Relaxed structures from a DFT study of Ga on Al's site next to Si on Al's site in AlN (P63mc)

They can include metastable forms and reference structures, such as a clean host or a free molecule. Learned potentials proposed many of the starting structures, and made any amorphous part.

A periodic cell (Al78GaN80Si, charge +1), relaxed in HSE06:
160
Lattice="-12.419 0 0 6.2095 -5.3776 9.9362 -1.5524 13.4439 0" pbc="T T T"
Al -12.441 1.783 0.005
Ga -9.299 1.789 0.013
Al -6.196 1.797 0.002
Al -3.11 1.795 0.001
Al -10.871 4.489 0.003
Al -7.761 4.489 0.001
Al -4.656 4.485 0.002
Al -1.55 4.477 0
Al -12.42 7.166 0
Al -6.21 7.172 0.002
Al -3.101 7.173 -0.001
Al -1.541 9.847 0.006
Al -10.882 9.851 0.006
Al -7.762 9.857 0.002
Al -4.657 9.858 0.002
Si -12.425 12.541 0.005
Al -9.308 12.557 0.005
Al -3.109 12.564 0.004
N -10.867 -0.896 1.784
N -7.766 -0.894 1.893
N -4.658 -0.897 1.894
N -1.549 -0.895 1.892
N -6.211 1.792 1.898
N -3.104 1.792 1.897
N 0.001 1.786 1.892
N -10.866 4.48 1.899
N -7.765 4.479 1.898
N -4.658 4.48 1.899
N -1.55 4.478 1.897
N -9.317 7.173 1.896
N -6.21 7.17 1.901
N -3.102 7.172 1.897
N 0 7.17 1.897
N -10.87 9.863 1.894
N -7.764 9.86 1.898
N -4.656 9.859 1.898
N -1.55 9.862 1.894
N -9.316 1.788 1.951
Al -10.874 0.907 2.489
Al -7.751 0.896 2.502
Al -4.657 0.897 2.484
Al -1.558 0.9 2.488
Al -9.315 3.596 2.5
Al -6.21 3.587 2.487
Al -3.106 3.586 2.485
Al 0 3.587 2.486
Al -10.867 6.275 2.486
Al -7.765 6.274 2.481
Al -4.656 6.273 2.48
Al -1.552 6.272 2.484
Al -9.313 8.961 2.485
Al -6.21 8.964 2.482
Al -3.108 8.96 2.486
Al 0 8.957 2.487
Al -10.854 11.646 2.476
Al -7.759 11.65 2.483
Al -1.566 11.644 2.475
Al -4.66 11.65 2.484
N -9.326 -1.785 4.363
N -6.213 -1.792 4.38
N -3.103 -1.792 4.381
N 0.01 -1.785 4.361
N -7.76 0.894 4.391
N -4.658 0.898 4.38
N -1.553 0.898 4.38
N 1.548 0.883 4.373
N -9.315 3.586 4.394
N -6.211 3.587 4.388
N -3.106 3.586 4.384
N 0.001 3.581 4.381
N -7.766 6.274 4.381
N -4.655 6.274 4.38
N -1.552 6.273 4.383
N 1.552 6.275 4.385
N -9.317 8.965 4.384
N -6.21 8.966 4.381
N -3.104 8.965 4.385
N 0 8.963 4.38
Al -6.21 7.169 4.944
Al -7.764 -0.897 4.97
Al -4.659 -0.894 4.964
Al -1.55 -0.893 4.963
Al 1.551 -0.897 4.984
Al -9.315 1.79 4.968
Al -6.207 1.793 4.972
Al -3.106 1.794 4.969
Al -0.002 1.791 4.97
Al -7.762 4.483 4.972
Al -4.657 4.482 4.967
Al -1.552 4.479 4.967
Al 1.549 4.482 4.972
Al -9.316 7.17 4.968
Al -3.104 7.168 4.965
Al -0.001 7.169 4.969
Al -7.763 9.86 4.965
Al -4.658 9.86 4.967
Al -1.549 9.862 4.961
Al 1.549 9.861 4.964
N -6.211 7.167 6.843
N -6.206 -3.589 6.871
N -3.111 -3.59 6.875
N 0.002 -3.58 6.856
N 3.105 -3.582 6.861
N -7.763 -0.901 6.866
N -4.66 -0.895 6.86
N -1.549 -0.897 6.859
N 1.553 -0.896 6.871
N -6.21 1.794 6.868
N -3.106 1.795 6.868
N 0.002 1.791 6.865
N 3.103 1.792 6.866
N -7.761 4.489 6.879
N -4.659 4.489 6.876
N -1.552 4.48 6.866
N 1.551 4.482 6.869
N -9.308 7.168 6.877
N -3.111 7.165 6.871
N 0 7.17 6.869
Al -6.207 -1.793 7.448
Al -3.107 -1.787 7.437
Al -7.763 0.894 7.45
Al -6.21 3.582 7.45
Al -3.104 3.587 7.449
Al 3.102 3.585 7.449
Al -7.75 6.281 7.429
Al -4.67 6.282 7.426
Al -1.552 6.27 7.447
Al 1.552 6.272 7.45
Al -6.213 8.946 7.421
Al -3.097 8.964 7.436
Al 0 8.965 7.448
Al 3.1 8.966 7.447
Al -0.001 -1.791 7.455
Al 3.105 -1.792 7.457
Al -4.658 0.897 7.45
Al -1.552 0.897 7.45
Al 1.552 0.898 7.457
Al -0.001 3.584 7.452
N -1.515 -4.502 9.329
N 1.556 -4.483 9.346
N 4.652 -4.482 9.345
N -6.199 -1.812 9.349
N -3.114 -1.765 9.332
N -4.66 0.9 9.349
N -1.555 0.904 9.349
N 4.659 0.893 9.349
N -6.211 3.587 9.349
N -3.117 3.605 9.35
N 3.115 3.601 9.349
N -1.567 6.27 9.349
N 1.568 6.274 9.35
N -4.695 -4.612 9.361
N -0.002 -1.79 9.352
N 3.105 -1.793 9.352
N 1.554 0.902 9.353
N 0 3.588 9.351
N -7.67 6.324 9.379
N -4.755 6.332 9.378
Al -3.109 1.799 9.934
Al 0 7.17 9.932

A periodic cell (Al78GaN80Si, charge -1), relaxed in HSE06:
160
Lattice="-12.419 0 0 6.2095 -5.3776 9.9362 -1.5524 13.4439 0" pbc="T T T"
Al -12.395 1.758 0.028
Al -9.33 1.774 0.008
Al -10.868 4.474 0.002
Al -12.423 7.185 0.004
Al -10.887 9.896 0.018
Al -7.773 9.869 0.002
Al -4.657 9.868 0.003
Al -9.339 12.545 0.009
Al -6.22 12.549 0.009
Ga -12.585 12.447 0.124
N -7.746 -0.901 1.91
N -4.647 -0.897 1.904
N -1.549 -0.9 1.893
N -9.309 1.805 1.909
N -6.208 1.785 1.895
N -3.092 1.79 1.893
N 0.017 1.794 1.927
N -10.868 4.486 1.901
N -7.753 4.479 1.88
N -4.651 4.479 1.878
N -1.552 4.486 1.893
N -9.32 7.172 1.892
N -6.203 7.174 1.877
N -3.11 7.17 1.893
N -0.001 7.185 1.899
N -10.862 9.875 1.916
N -7.759 9.862 1.901
N -4.657 9.863 1.9
N -1.554 9.86 1.891
Al -7.757 6.275 2.434
Al -1.456 11.706 2.432
Al -7.769 0.89 2.495
Al -4.648 0.895 2.479
Al -1.536 0.885 2.493
Al -9.308 3.592 2.472
Al -6.201 3.578 2.458
Al -3.1 3.582 2.472
Al -0.005 3.59 2.49
Al -10.876 6.278 2.474
Al -4.656 6.271 2.466
Al -1.556 6.281 2.474
Al -9.315 8.968 2.477
Al -6.205 8.965 2.473
Al -3.097 8.973 2.48
Al -0.004 8.986 2.493
Al -7.747 11.657 2.493
Al -4.639 11.655 2.492
Al -10.843 0.967 2.63
Al -10.795 11.639 2.627
N -10.747 -0.826 2.731
N -7.758 6.271 4.327
N -6.178 -1.79 4.389
N -3.11 -1.793 4.389
N -0.065 -1.832 4.421
N -7.759 0.897 4.4
N -4.653 0.899 4.384
N -1.551 0.902 4.397
N -9.302 3.612 4.372
N -6.201 3.58 4.358
N -3.106 3.588 4.375
N -0.018 3.617 4.391
N -4.669 6.271 4.372
N -1.562 6.283 4.376
N 1.544 6.274 4.372
N -9.299 8.942 4.371
N -6.209 8.954 4.377
N -3.113 8.951 4.375
N 0.004 8.962 4.392
N -9.179 -1.871 4.525
N 1.554 1.053 4.529
Al 1.579 -0.883 4.729
Al -7.748 4.488 4.895
Al -9.31 7.159 4.896
Al -6.226 7.163 4.926
Al -7.714 -0.897 5.023
Al -4.643 -0.895 4.976
Al -1.548 -0.906 4.979
Al -9.288 1.835 5.017
Al -6.205 1.793 4.963
Al -3.102 1.795 4.97
Al -0.023 1.833 5.018
Al -4.657 4.479 4.952
Al -1.565 4.498 4.97
Al 1.551 4.482 4.963
Al -3.116 7.174 4.957
Al -0.008 7.173 4.965
Al 1.574 9.818 5.011
Al -7.761 9.861 4.959
Al -4.653 9.857 4.96
Al -1.563 9.861 4.974
N 1.565 -0.896 6.805
N -4.664 4.483 6.844
N -7.755 4.551 6.798
N -9.256 7.131 6.798
N -6.212 -3.591 6.853
N -3.119 -3.611 6.855
N -0.003 -3.607 6.879
N 3.117 -3.636 6.901
N -7.729 -0.883 6.911
N -4.655 -0.896 6.877
N -1.566 -0.896 6.884
N -6.21 1.813 6.864
N -3.113 1.801 6.872
N -0.024 1.812 6.907
N 3.142 1.83 6.903
N -1.565 4.491 6.87
N 1.555 4.484 6.865
N -6.334 7.098 6.852
N -3.135 7.17 6.85
N 0.004 7.159 6.865
Al 0.024 -1.785 7.402
Al 3.1 -1.794 7.402
Al 1.56 0.886 7.397
Al -6.203 3.602 7.445
Si -7.827 6.235 7.351
Al -6.198 -1.805 7.478
Al -3.108 -1.809 7.459
Al -7.749 0.905 7.477
Al -4.661 0.9 7.456
Al -1.564 0.894 7.463
Al -3.115 3.594 7.461
Al -0.009 3.599 7.466
Al 3.105 3.611 7.478
Al -4.681 6.263 7.456
Al -1.571 6.282 7.458
Al 1.557 6.265 7.462
Al -6.231 8.948 7.46
Al -3.113 8.958 7.459
Al -0.006 8.951 7.466
Al 3.128 8.95 7.46
N -8.027 6.121 9.011
N -4.653 -4.457 9.315
N 4.672 -4.498 9.346
N 0.004 -1.796 9.327
N 3.11 -1.801 9.328
N 1.552 0.889 9.323
N -6.218 3.598 9.334
N -4.63 6.264 9.308
N 1.527 6.284 9.35
N -1.558 -4.483 9.356
N 1.55 -4.484 9.36
N -6.206 -1.81 9.37
N -3.106 -1.799 9.356
N -4.666 0.897 9.353
N -1.562 0.898 9.36
N 4.664 0.897 9.367
N -3.12 3.591 9.359
N -0.006 3.598 9.357
N 3.096 3.57 9.362
N -1.563 6.283 9.353
Al -0.005 -3.585 9.927
Al 3.115 -3.592 9.923
Al -1.547 -0.906 9.914
Al 1.558 -0.902 9.904
Al 4.658 -0.906 9.926
Al -3.114 1.798 9.932
Al 0.007 1.793 9.909
Al 3.097 1.785 9.927
Al 4.653 4.506 9.931
Al 3.12 7.153 9.93

A periodic cell (Al78GaN80Si, charge +1), relaxed in DD-r2SCAN (23.6% exact exchange):
160
Lattice="-12.3744 0 0 6.1872 -5.3583 9.9012 -1.5468 13.3956 0" pbc="T T T"
Al -12.396 1.777 0.006
Ga -9.266 1.782 0.014
Al -6.175 1.79 0.002
Al -3.099 1.789 0.001
Al -10.832 4.472 0.004
Al -7.733 4.472 0.002
Al -4.64 4.468 0.002
Al -1.545 4.46 0
Al -12.376 7.139 0.001
Al -6.188 7.146 0.003
Al -3.09 7.146 0
Al -10.843 9.815 0.007
Al -7.734 9.821 0.002
Al -4.64 9.822 0.002
Al -1.536 9.812 0.007
Si -12.381 12.496 0.007
Al -9.275 12.512 0.006
Al -3.098 12.519 0.005
N -10.829 -0.893 1.778
N -7.739 -0.891 1.886
N -4.641 -0.894 1.887
N -1.544 -0.892 1.886
N -9.283 1.782 1.942
N -6.189 1.785 1.892
N -3.094 1.785 1.89
N 0.001 1.78 1.886
N -10.827 4.463 1.893
N -7.738 4.463 1.892
N -4.641 4.464 1.892
N -1.545 4.462 1.891
N -9.284 7.147 1.89
N -6.188 7.144 1.895
N -3.091 7.146 1.891
N 0 7.144 1.891
N -10.831 9.828 1.888
N -7.736 9.824 1.892
N -4.639 9.824 1.892
N -1.545 9.826 1.888
Al -10.835 0.904 2.481
Al -7.724 0.892 2.493
Al -4.64 0.894 2.476
Al -1.553 0.896 2.48
Al -9.281 3.582 2.492
Al -6.188 3.574 2.479
Al -3.095 3.573 2.477
Al 0 3.573 2.478
Al -1.547 6.249 2.476
Al -10.828 6.252 2.478
Al -7.737 6.252 2.473
Al -4.639 6.25 2.472
Al -9.28 8.929 2.477
Al -6.188 8.931 2.474
Al -3.097 8.928 2.478
Al -0.001 8.925 2.479
Al -10.816 11.604 2.469
Al -7.732 11.608 2.475
Al -4.644 11.608 2.476
Al -1.561 11.602 2.467
N -9.292 -1.779 4.349
N 0.01 -1.779 4.346
N -6.191 -1.786 4.365
N -3.092 -1.786 4.366
N -7.732 0.891 4.375
N -4.641 0.894 4.365
N -1.548 0.894 4.365
N 1.543 0.879 4.357
N -9.282 3.573 4.378
N -6.189 3.574 4.373
N -3.095 3.573 4.369
N 0.001 3.568 4.366
N -7.739 6.251 4.366
N -4.639 6.251 4.365
N -1.547 6.251 4.368
N 1.546 6.252 4.37
N -9.284 8.933 4.369
N -6.188 8.934 4.366
N -3.093 8.932 4.37
N 0 8.931 4.365
Al -4.643 -0.891 4.948
Al -1.545 -0.891 4.946
Al -6.188 7.143 4.928
Al -3.093 7.142 4.948
Al -7.735 9.824 4.949
Al -4.642 9.824 4.95
Al -1.544 9.826 4.945
Al 1.543 9.826 4.947
Al -7.736 -0.894 4.953
Al 1.545 -0.894 4.967
Al -9.282 1.783 4.951
Al -6.185 1.787 4.955
Al -3.096 1.787 4.952
Al -0.003 1.784 4.953
Al -7.735 4.466 4.955
Al -4.64 4.466 4.95
Al -1.547 4.463 4.95
Al 1.544 4.465 4.955
Al -9.283 7.144 4.951
Al -0.001 7.143 4.952
N -6.184 -3.577 6.848
N 0.002 -3.568 6.833
N 3.093 -3.569 6.837
N -7.735 -0.898 6.842
N -4.644 -0.892 6.837
N -1.544 -0.894 6.836
N 1.547 -0.893 6.847
N -6.188 1.787 6.844
N -3.095 1.788 6.844
N 0.001 1.784 6.841
N 3.092 1.785 6.843
N -1.547 4.464 6.842
N 1.545 4.465 6.845
N -6.189 7.141 6.82
N -3.101 7.139 6.848
N -0.001 7.144 6.845
N -3.1 -3.578 6.852
N -7.733 4.473 6.855
N -4.643 4.473 6.853
N -9.275 7.142 6.853
Al -6.185 -1.786 7.423
Al -3.096 -1.781 7.413
Al -0.002 -1.785 7.43
Al 3.093 -1.786 7.431
Al -7.735 0.891 7.424
Al -4.641 0.893 7.425
Al -1.547 0.894 7.425
Al 1.546 0.895 7.432
Al -6.188 3.569 7.424
Al -3.093 3.574 7.423
Al -0.001 3.571 7.426
Al 3.091 3.572 7.423
Al -1.547 6.248 7.422
Al 1.546 6.249 7.424
Al -7.723 6.258 7.403
Al -4.654 6.259 7.401
Al -6.191 8.914 7.396
Al -3.087 8.931 7.411
Al 0 8.933 7.423
Al 3.089 8.934 7.421
N -4.677 -4.596 9.33
N -1.512 -4.485 9.297
N 1.55 -4.467 9.314
N 4.635 -4.466 9.313
N -6.177 -1.806 9.317
N -3.103 -1.761 9.3
N -0.003 -1.784 9.319
N 3.094 -1.787 9.319
N -4.643 0.896 9.317
N -1.55 0.9 9.317
N 1.548 0.898 9.321
N 4.642 0.889 9.316
N -6.189 3.574 9.317
N -3.107 3.592 9.317
N -0.001 3.575 9.319
N 3.104 3.588 9.317
N -1.562 6.248 9.316
N -7.643 6.301 9.347
N -4.738 6.309 9.346
N 1.562 6.251 9.318
Al -3.098 1.792 9.9
Al -0.001 7.144 9.898

A periodic cell (Al78GaN80Si, charge -1), relaxed in DD-r2SCAN (23.6% exact exchange):
160
Lattice="-12.3744 0 0 6.1872 -5.3583 9.9012 -1.5468 13.3956 0" pbc="T T T"
Al -12.351 1.75 0.032
Al -9.299 1.763 0.012
Al -10.83 4.457 0.006
Al -12.379 7.158 0.008
Al -7.746 9.832 0.006
Al -4.641 9.831 0.006
Al -10.849 9.86 0.022
Al -9.309 12.499 0.014
Al -6.198 12.502 0.012
Ga -12.547 12.396 0.117
N -7.717 -0.899 1.907
N -4.63 -0.895 1.9
N -1.544 -0.897 1.889
N -9.276 1.798 1.906
N -6.186 1.778 1.892
N -3.081 1.783 1.889
N 0.017 1.786 1.924
N -10.829 4.469 1.898
N -7.726 4.462 1.877
N -4.635 4.462 1.875
N -1.547 4.468 1.889
N -9.287 7.146 1.888
N -6.181 7.147 1.874
N -3.099 7.144 1.889
N -0.001 7.158 1.896
N -10.823 9.84 1.914
N -7.732 9.825 1.898
N -4.64 9.826 1.896
N -1.549 9.822 1.888
Al -7.73 6.252 2.429
Al -1.44 11.669 2.412
Al -7.741 0.885 2.49
Al -4.632 0.891 2.473
Al -1.531 0.88 2.488
Al -9.275 3.579 2.467
Al -6.179 3.564 2.452
Al -3.089 3.568 2.467
Al -0.006 3.575 2.485
Al -4.639 6.248 2.46
Al -10.837 6.255 2.468
Al -1.551 6.258 2.469
Al -9.282 8.934 2.472
Al -6.183 8.931 2.467
Al -3.086 8.94 2.475
Al -0.004 8.953 2.488
Al -7.718 11.614 2.487
Al -4.621 11.612 2.487
Al -10.803 0.963 2.627
Al -10.755 11.597 2.624
N -10.701 -0.82 2.729
N -6.18 3.567 4.346
N -7.731 6.247 4.315
N -6.156 -1.785 4.377
N -3.099 -1.788 4.377
N -0.063 -1.826 4.406
N -7.731 0.893 4.388
N -4.636 0.895 4.371
N -1.546 0.898 4.384
N -9.269 3.598 4.36
N -3.096 3.574 4.363
N -0.019 3.603 4.379
N -4.652 6.248 4.359
N -1.557 6.259 4.364
N 1.538 6.25 4.36
N -9.265 8.908 4.359
N -6.187 8.921 4.364
N -3.102 8.918 4.363
N 0.004 8.928 4.38
N -9.144 -1.866 4.515
N 1.548 1.051 4.518
Al 1.574 -0.88 4.712
Al -6.182 1.785 4.949
Al -7.721 4.471 4.881
Al -4.641 4.462 4.938
Al 1.544 4.464 4.949
Al -9.277 7.132 4.882
Al -6.203 7.136 4.91
Al -3.105 7.147 4.943
Al -7.733 9.824 4.945
Al -4.637 9.821 4.946
Al -7.686 -0.895 5.01
Al -4.626 -0.893 4.962
Al -1.541 -0.905 4.963
Al -9.255 1.827 5.003
Al -3.092 1.787 4.956
Al -0.024 1.825 5.004
Al -1.56 4.48 4.956
Al -0.008 7.146 4.95
Al -1.557 9.827 4.958
Al 1.568 9.781 4.998
N -6.19 -3.58 6.833
N -3.109 -3.6 6.835
N 1.56 -0.894 6.787
N -6.188 1.806 6.844
N -7.729 4.534 6.777
N -4.649 4.466 6.824
N -1.56 4.474 6.849
N 1.549 4.467 6.844
N -9.224 7.102 6.777
N -6.312 7.072 6.829
N -3.125 7.143 6.83
N 0.003 7.132 6.844
N -0.004 -3.595 6.857
N 3.106 -3.624 6.88
N -7.701 -0.881 6.89
N -4.639 -0.894 6.857
N -1.561 -0.894 6.862
N -3.102 1.793 6.851
N -0.025 1.804 6.887
N 3.131 1.821 6.883
Si -7.798 6.213 7.326
Al -3.096 -1.804 7.435
Al 0.023 -1.78 7.379
Al 3.088 -1.789 7.379
Al -4.645 0.895 7.433
Al -1.559 0.89 7.44
Al 1.553 0.881 7.374
Al -6.181 3.588 7.422
Al -3.105 3.58 7.438
Al -0.01 3.585 7.443
Al -4.666 6.24 7.433
Al 1.549 6.242 7.437
Al -1.566 6.258 7.435
Al -6.209 8.913 7.438
Al -3.103 8.925 7.436
Al -0.007 8.918 7.443
Al 3.116 8.917 7.437
Al -6.176 -1.799 7.455
Al -7.721 0.9 7.454
Al 3.092 3.596 7.454
N -7.99 6.103 8.98
N -4.638 -4.45 9.287
N -1.553 -4.469 9.326
N 1.544 -4.47 9.33
N 4.655 -4.484 9.316
N -6.183 -1.806 9.34
N -3.097 -1.796 9.326
N 0.004 -1.791 9.298
N 3.098 -1.796 9.299
N -4.65 0.893 9.323
N -1.557 0.893 9.33
N 1.547 0.886 9.294
N 4.647 0.893 9.337
N -6.196 3.584 9.304
N -3.11 3.578 9.329
N -0.007 3.584 9.327
N 3.085 3.558 9.331
N -4.621 6.243 9.28
N -1.559 6.259 9.323
N 1.522 6.26 9.318
Al -0.005 -3.574 9.896
Al 3.103 -3.58 9.891
Al -1.543 -0.905 9.882
Al 1.552 -0.9 9.872
Al 4.641 -0.904 9.894
Al -3.104 1.791 9.9
Al 0.006 1.785 9.877
Al 3.086 1.778 9.896
Al 4.636 4.491 9.9
Al 3.109 7.126 9.898

A periodic cell (Al78GaN80Si, charge +1), relaxed in r2SCAN:
160
Lattice="-12.4284 0 0 6.2142 -5.3816 9.9578 -1.5535 13.4541 0" pbc="T T T"
Al -12.451 1.785 0.007
Ga -9.305 1.791 0.016
Al -6.201 1.799 0.004
Al -3.113 1.797 0.002
Al -10.88 4.491 0.005
Al -7.766 4.492 0.003
Al -4.66 4.488 0.003
Al -1.552 4.48 0.001
Al -12.43 7.17 0.002
Al -9.326 7.181 0
Al -6.215 7.177 0.003
Al -3.104 7.177 0.001
Al -10.89 9.857 0.008
Al -7.768 9.864 0.003
Al -4.661 9.865 0.003
Al -1.542 9.854 0.008
Si -12.435 12.55 0.007
Al -9.316 12.566 0.008
Al -3.112 12.574 0.006
N -10.876 -0.897 1.789
N -7.772 -0.895 1.897
N -4.662 -0.898 1.897
N -1.551 -0.896 1.896
N -6.216 1.793 1.902
N -3.107 1.793 1.9
N 0.001 1.788 1.897
N -10.875 4.483 1.903
N -7.771 4.483 1.902
N -4.661 4.484 1.902
N -1.552 4.481 1.901
N -9.324 7.178 1.9
N -6.215 7.175 1.904
N -3.105 7.177 1.9
N 0 7.175 1.901
N -10.878 9.87 1.898
N -7.77 9.867 1.901
N -4.659 9.866 1.901
N -1.552 9.868 1.898
N -9.323 1.79 1.955
Al -10.883 0.908 2.496
Al -7.757 0.896 2.509
Al -4.661 0.898 2.491
Al -1.56 0.9 2.495
Al -9.322 3.599 2.507
Al -6.215 3.589 2.494
Al -3.108 3.589 2.492
Al 0 3.589 2.493
Al -10.876 6.279 2.493
Al -7.771 6.279 2.488
Al -4.66 6.278 2.487
Al -1.554 6.276 2.491
Al -9.32 8.968 2.492
Al -6.215 8.97 2.489
Al -3.11 8.967 2.493
Al -0.001 8.963 2.495
Al -10.862 11.654 2.484
Al -7.766 11.658 2.491
Al -4.664 11.659 2.491
Al -1.569 11.652 2.482
N -9.333 -1.787 4.373
N -6.218 -1.794 4.389
N -3.106 -1.793 4.39
N 0.01 -1.787 4.37
N -7.766 0.895 4.4
N -4.661 0.898 4.39
N -1.555 0.898 4.389
N 1.549 0.884 4.381
N -9.322 3.589 4.402
N -6.216 3.589 4.397
N -3.109 3.588 4.393
N 0.001 3.584 4.391
N -7.772 6.278 4.39
N -4.659 6.278 4.389
N -1.554 6.278 4.392
N 1.553 6.279 4.394
N -9.324 8.971 4.393
N -6.215 8.972 4.39
N -3.106 8.971 4.394
N 0 8.969 4.389
Al -7.77 -0.898 4.982
Al -4.663 -0.895 4.977
Al -1.552 -0.894 4.975
Al 1.552 -0.898 4.995
Al -9.322 1.791 4.98
Al -6.212 1.794 4.984
Al -3.109 1.795 4.981
Al -0.003 1.792 4.982
Al -7.768 4.486 4.984
Al -4.661 4.486 4.98
Al -1.553 4.483 4.98
Al 1.55 4.485 4.984
Al -9.323 7.175 4.98
Al -6.215 7.174 4.957
Al -3.107 7.173 4.977
Al -0.001 7.174 4.981
Al -7.769 9.867 4.978
Al -4.662 9.867 4.979
Al -1.551 9.869 4.974
Al 1.55 9.868 4.976
N -6.211 -3.593 6.886
N -3.114 -3.593 6.889
N 0.002 -3.583 6.871
N 3.107 -3.585 6.875
N -7.769 -0.902 6.881
N -4.664 -0.896 6.875
N -1.551 -0.898 6.873
N 1.554 -0.897 6.885
N -6.215 1.795 6.883
N -3.108 1.796 6.882
N 0.001 1.792 6.88
N 3.106 1.793 6.881
N -7.767 4.492 6.893
N -4.663 4.492 6.891
N -1.553 4.483 6.88
N 1.552 4.485 6.883
N -9.315 7.173 6.891
N -6.215 7.172 6.857
N -3.114 7.17 6.885
N -0.001 7.175 6.884
Al -7.757 6.285 7.446
Al -4.674 6.286 7.444
Al -6.218 8.953 7.439
Al -6.212 -1.794 7.466
Al -3.109 -1.789 7.455
Al -0.002 -1.793 7.473
Al 3.107 -1.794 7.474
Al -7.769 0.895 7.468
Al -4.661 0.897 7.468
Al -1.554 0.898 7.468
Al 1.553 0.898 7.475
Al -6.215 3.584 7.468
Al -3.107 3.589 7.466
Al -0.001 3.586 7.469
Al 3.105 3.588 7.467
Al -1.554 6.275 7.465
Al 1.552 6.276 7.467
Al -3.1 8.97 7.454
Al -0.001 8.972 7.466
Al 3.102 8.972 7.465
N -1.516 -4.506 9.349
N -4.7 -4.616 9.381
N 1.556 -4.486 9.366
N 4.655 -4.485 9.366
N -6.204 -1.813 9.369
N -3.116 -1.766 9.352
N -0.002 -1.792 9.371
N 3.107 -1.794 9.371
N -4.664 0.9 9.369
N -1.557 0.904 9.369
N 1.555 0.902 9.373
N 4.662 0.893 9.369
N -6.216 3.589 9.369
N -3.12 3.607 9.369
N -0.001 3.591 9.371
N 3.117 3.603 9.369
N -7.677 6.328 9.399
N -4.758 6.335 9.398
N -1.568 6.275 9.369
N 1.569 6.279 9.37
Al -0.001 7.175 9.955

A periodic cell (Al78GaN80Si, charge -1), relaxed in r2SCAN:
160
Lattice="-12.4284 0 0 6.2142 -5.3816 9.9578 -1.5535 13.4541 0" pbc="T T T"
Al -12.405 1.76 0.031
Al -9.337 1.774 0.013
Al -10.877 4.476 0.006
Al -12.433 7.188 0.008
Al -9.331 7.18 0
Al -10.895 9.901 0.021
Al -7.779 9.875 0.006
Al -4.661 9.874 0.007
Al -9.347 12.554 0.014
Al -6.225 12.558 0.013
Ga -12.595 12.455 0.133
N -7.751 -0.902 1.917
N -4.65 -0.899 1.91
N -1.549 -0.901 1.897
N -9.316 1.805 1.916
N -6.213 1.786 1.902
N -3.095 1.791 1.899
N 0.017 1.794 1.933
N -10.876 4.488 1.907
N -7.759 4.482 1.887
N -4.655 4.482 1.886
N -1.554 4.488 1.9
N -9.327 7.176 1.898
N -6.208 7.178 1.884
N -3.112 7.175 1.899
N -0.001 7.189 1.905
N -10.87 9.881 1.922
N -7.765 9.868 1.907
N -4.66 9.869 1.905
N -1.555 9.867 1.896
Al -7.763 6.279 2.446
Al -1.459 11.712 2.442
Al -7.774 0.89 2.505
Al -4.652 0.895 2.489
Al -1.537 0.885 2.502
Al -9.316 3.594 2.482
Al -6.206 3.58 2.468
Al -3.102 3.584 2.482
Al -0.005 3.591 2.5
Al -10.884 6.282 2.484
Al -4.66 6.275 2.476
Al -1.557 6.285 2.484
Al -9.322 8.973 2.486
Al -6.21 8.97 2.483
Al -3.099 8.979 2.489
Al -0.003 8.991 2.502
Al -7.753 11.665 2.502
Al -4.642 11.663 2.501
Al -10.851 0.966 2.637
Al -10.804 11.647 2.634
N -10.757 -0.829 2.735
N -7.764 6.275 4.34
N -6.183 -1.793 4.401
N -3.112 -1.796 4.4
N -0.066 -1.835 4.432
N -7.765 0.897 4.411
N -4.656 0.899 4.396
N -1.552 0.901 4.408
N -9.309 3.614 4.384
N -6.207 3.582 4.37
N -3.109 3.59 4.387
N -0.018 3.618 4.402
N -4.673 6.275 4.384
N -1.563 6.286 4.388
N 1.545 6.278 4.384
N -9.306 8.948 4.382
N -6.214 8.96 4.389
N -3.115 8.957 4.386
N 0.003 8.968 4.403
N -9.187 -1.872 4.534
N 1.555 1.052 4.538
Al 1.579 -0.885 4.74
Al -7.755 4.49 4.911
Al -9.317 7.164 4.912
Al -6.231 7.167 4.942
Al -7.721 -0.899 5.038
Al -4.646 -0.897 4.991
Al -1.55 -0.909 4.995
Al -9.296 1.834 5.031
Al -6.21 1.793 4.978
Al -3.105 1.795 4.985
Al -0.022 1.833 5.032
Al -4.661 4.481 4.968
Al -1.566 4.5 4.985
Al 1.551 4.484 4.978
Al -3.118 7.179 4.972
Al -0.008 7.178 4.98
Al 1.575 9.826 5.026
Al -7.767 9.867 4.975
Al -4.656 9.863 4.975
Al -1.565 9.868 4.99
N 1.566 -0.898 6.822
N -7.761 4.552 6.816
N -9.265 7.136 6.817
N -6.217 -3.595 6.871
N -3.122 -3.615 6.872
N -0.003 -3.61 6.896
N 3.118 -3.638 6.917
N -7.736 -0.885 6.927
N -4.659 -0.898 6.894
N -1.568 -0.898 6.9
N -6.215 1.813 6.882
N -3.115 1.801 6.888
N -0.024 1.811 6.923
N 3.143 1.829 6.92
N -4.668 4.485 6.861
N -1.566 4.494 6.887
N 1.555 4.486 6.882
N -6.339 7.103 6.872
N -3.137 7.175 6.867
N 0.003 7.163 6.882
Al 0.023 -1.787 7.423
Al 3.101 -1.796 7.423
Al 1.56 0.885 7.419
Si -7.834 6.238 7.375
Al -6.203 -1.806 7.498
Al -3.11 -1.812 7.48
Al -7.756 0.904 7.497
Al -4.664 0.899 7.476
Al -1.565 0.894 7.484
Al -6.207 3.603 7.465
Al -3.118 3.595 7.481
Al -0.01 3.6 7.486
Al 3.105 3.611 7.498
Al -4.684 6.267 7.477
Al -1.573 6.286 7.479
Al 1.556 6.269 7.482
Al -6.236 8.954 7.482
Al -3.116 8.964 7.48
Al -0.006 8.957 7.487
Al 3.129 8.957 7.479
N -8.036 6.123 9.036
N -4.657 -4.457 9.337
N 1.553 0.889 9.347
N -4.63 6.266 9.33
N -1.559 -4.487 9.379
N 1.551 -4.488 9.382
N 4.674 -4.502 9.368
N -6.212 -1.812 9.392
N -3.108 -1.801 9.378
N 0.004 -1.799 9.351
N 3.112 -1.803 9.351
N -4.67 0.896 9.375
N -1.563 0.897 9.382
N 4.667 0.897 9.389
N -6.222 3.599 9.356
N -3.121 3.591 9.381
N -0.007 3.599 9.379
N 3.097 3.571 9.384
N -1.564 6.287 9.376
N 1.527 6.287 9.372
Al 3.117 -3.595 9.949
Al -1.549 -0.907 9.94
Al 1.558 -0.904 9.931
Al 0.006 1.793 9.936
Al -0.005 -3.589 9.953
Al 4.661 -0.907 9.952
Al 3.099 1.784 9.954
Al 4.656 4.507 9.954
Al 3.12 7.158 9.954
